Simulation summary

Task: estimate the DFT (LDA) result for Ge2HfNbO6 (space group I4mm) (at 6 GPa).
Answer: density of states within about 0.2 eV of the Fermi level 0.253 states/eV per atom

Q: What does DFT-r2SCAN give for AlP (aluminum phosphide) (space group P-6m2)?
A: The density of states within about 0.2 eV of the Fermi level is 0.270 states/eV per atom, the mean Fermi velocity is 12.35 10⁵ m/s, the shear modulus (Hill average) is 32.79 GPa, the Young's modulus (Hill average) is 88.28 GPa, the energy relative to the zinc blende structure is 615.5 meV/atom and the Poisson's ratio (Hill average) is 0.346.